tetragonal LaZrGa intermetallic [P4/nmm]; r²SCAN; PDOS(E$_{F}$) of lanthanum 5d orbitals per eV per atom of La 0.84; PDOS(E$_{F}$) of lanthanum 4f orbitals per eV per atom of La 0.089; PDOS(E$_{F}$) of zirconium 4d orbitals per eV per atom of Zr 1.25; PDOS(E$_{F}$) of gallium 4s orbitals per eV per atom of Ga 0.033; PDOS(E$_{F}$) of gallium 4p orbitals per eV per atom of Ga 0.46
cubic HfCoNiAl intermetallic [F-43m]; r²SCAN; PDOS(E$_{F}$) of hafnium 5d orbitals per eV per atom of Hf 0.31; PDOS(E$_{F}$) of cobalt 3d orbitals per eV per atom of Co 0.11; PDOS(E$_{F}$) of nickel 3d orbitals per eV per atom of Ni 0.17; PDOS(E$_{F}$) of aluminum 3p orbitals per eV per atom of Al 0.14
LaCoSn2 [Pnma]; r²SCAN; PDOS(E$_{F}$) of lanthanum 5d orbitals per eV per atom of La 0.22; PDOS(E$_{F}$) of lanthanum 4f orbitals per eV per atom of La 0.042; PDOS(E$_{F}$) of cobalt 3d orbitals per eV per atom of Co 0.34; PDOS(E$_{F}$) of tin 5s orbitals per eV per atom of Sn 0.019; PDOS(E$_{F}$) of tin 5p orbitals per eV per atom of Sn 0.12
monoclinic nickel iridium germanide Ni$_{3}$IrGe$_{4}$ [Pm]; r²SCAN; PDOS(E$_{F}$) of nickel 3d orbitals per eV per atom of Ni 0.32; PDOS(E$_{F}$) of iridium 5d orbitals per eV per atom of Ir 0.32; PDOS(E$_{F}$) of germanium 4s orbitals per eV per atom of Ge 0.044; PDOS(E$_{F}$) of germanium 4p orbitals per eV per atom of Ge 0.16